Calculated properties

Task: estimate the PBEsol result for monoclinic Hf$_{3}$ZrN$_{4}$ in P2/m, monoclinic.
Answer: atomic volume 11.4 Å³/atom

Q: What does AM05 give for tetragonal InPS$_{4}$ in I$\bar{4}$, tetragonal?
A: The electron band mass is 0.41 m₀.